Computed values

Ba2AgZn2Al (Ibam, No. 72) was studied in r2SCAN, where its reflectivity (450 nm) equals 58 %, its reflectivity (550 nm) equals 59 %, its reflectivity (633 nm) equals 60 % and its reflectivity (650 nm) equals 60 %.
Co4Pt5 (I4/mmm) was studied in r2SCAN, where its size of the spin moment per cobalt atom with spin-orbit interaction included equals 2.18 μB, its size of the spin moment per platinum atom with spin-orbit interaction included equals 0.38 μB and its total spin magnetic moment with spin-orbit coupling equals 10.05 μB per formula unit.
NiTiF6 (R-3, No. 148) was studied in r²SCAN+U, where its elastic stiffness constant C15 equals -5.4 GPa.
Within r2SCAN, Zr3Au2Zn (P4/mmm, No. 123) is found to have a per-atom electron population of the occupied Zr(4d) states of 3.2, a band center ε_4d − E_F of occupied Zr states of -2.13 eV, a per-atom electron population of the occupied Au(5d) states of 9.5, a band center ε_5d − E_F of occupied Au states of -5.27 eV, a per-atom electron population of the occupied Zn(3d) states of 9.9 and a band center ε_3d − E_F of occupied Zn states of -7.43 eV.
HfZrCuSi4 (Cmcm, No. 63) was studied in r2SCAN, where its elastic stiffness constant C11 equals 259 GPa, its elastic stiffness constant C12 equals 83.2 GPa, its elastic stiffness constant C13 equals 92.5 GPa, its elastic stiffness constant C22 equals 192 GPa, its elastic stiffness constant C23 equals 88.4 GPa and its elastic stiffness constant C33 equals 271 GPa.
Mn2FeF6 (P42/mnm, No. 136) was studied in r²SCAN+U, where its in-plane electron effective mass m*_ab equals 0.54 m0 and its electron effective mass m_e* along the c direction equals 0.50 m0.
K3AtBr2 (P-3m1, No. 164) was studied in HSE06, where its computed smallest direct gap equals 4.05 eV, its computed energy gap including spin-orbit interaction equals 3.14 eV and its computed lowest direct bandgap including spin-orbit interaction equals 3.14 eV.
BaNiPu2S4 (Cmcm, No. 63) was studied in r2SCAN, where its mean atoms-in-molecules (AIM) basin volume for Ba equals 26.1 Å³, its mean atoms-in-molecules (AIM) basin volume for Ni equals 13.5 Å³, its mean atoms-in-molecules (AIM) basin volume for Pu equals 20.3 Å³ and its mean atoms-in-molecules (AIM) basin volume for S equals 26.2 Å³.